First-principles data

r2SCAN+rVV10//rev-vdW-DF2 run on TiBr₄ adsorbate on the Si termination of TiSi₂(111) (C54 structure) with an existing hydrogen adlayer of 17.6 atoms nm⁻², 1.36 nm² cell (remark: the layer has a lower arrangement that the search missed; the search may have missed a lower arrangement of the layer; may include a further rebuilding of the surface; a rough estimate, and no saddle; the path's top lies elsewhere) finished: penetration barrier through the adlayer, relative to the gas-phase molecule = 0.21 eV